DFT results

Crystal & System & Theory & Remark & Result \\
\hline
low-density amorphous InGaZnO4 (5.24 g/cm³) & In atom (with a share of the trapped electrons; neighbours O at 2.16, 2.19, 2.35 and 2.44 Å; nearest metal In at 2.97 Å; 4.5 Å from the defect) at interstitial H (charge -1; as a hydroxyl; nearest metals Zn at 2.5 Å, In at 2.7 Å, Zn at 2.7 Å, Ga at 3.0 Å and Zn at 3.2 Å) & HSE06 ΔSCF on r²SCAN geometries & not checked against measurements; a learned potential made the glass; metals trap two of the electrons, and in HSE06 such forms are almost never as stable as charge +1; includes a lasting rearrangement of the glass; without the cell's charged background, about 0.2 eV higher per unit of positive charge & core-level In 3d binding-energy shift (relative to its element's mean in the defect-free film) -0.68 eV \\
glassy In2O3 & In atom (with a share of the trapped electrons; neighbours O at 2.16, 2.19, 2.24, 2.28 and 2.36 Å; nearest metal In at 3.07 Å; 1.8 Å from the defect) at an O vacancy (charge 0; the missing O was bonded to 4 In; nearest metals In at 1.6 Å, In at 1.8 Å, In at 2.4 Å, In at 2.5 Å and In at 3.7 Å) & HSE06 ΔSCF on r²SCAN geometries & not checked against measurements; a learned potential made the glass & core-level In 3d binding-energy shift (relative to its element's mean in the defect-free film) -0.33 eV \\
amorphous In-Ga-Zn oxide (In:Ga:Zn = 1:3:2) & In atom (neighbours O at 2.09, 2.11, 2.16, 2.16, 2.24 and 2.32 Å; nearest metal Ga at 2.91 Å), defect-free, quenched sample 3 & LAK ΔSCF on r²SCAN geometries & not checked against measurements; a learned potential made the glass & core-level In 3d binding-energy shift (relative to its element's mean in the defect-free film) -0.23 eV \\
non-crystalline In–Ga–Zn oxide with [In]:[Ga]:[Zn] = 2:1:1 & nearest metal to an H on metal at interstitial H (charge -1) & HSE06 ΔSCF on r²SCAN geometries & not checked against measurements; a learned potential made the glass; without the cell's charged background, about 0.2 eV higher per unit of positive charge; some sites include a lasting rearrangement of the glass; most sites probably have a lower form & core-level In 3d binding-energy shift (relative to its element's mean in the defect-free film, lowest of 10 sites where that is In) -0.57 eV; core-level In 3d binding-energy shift (relative to its element's mean in the defect-free film, highest of 10 sites where that is In) 0.28 eV; core-level In 3d binding-energy shift (relative to its element's mean in the defect-free film, mean over the 3 sites where it's bonded to 4 O and 1 H) -0.33 eV; core-level In 3d binding-energy shift (relative to its element's mean in the defect-free film, mean over the 6 sites where it's bonded to 5 O and 1 H) -0.19 eV; core-level Zn 2p binding-energy shift (relative to its element's mean in the defect-free film, mean over 10 sites where that is Zn) -0.12 eV; core-level Zn 2p binding-energy shift (relative to its element's mean in the defect-free film, lowest of 10 sites where that is Zn) -0.56 eV \\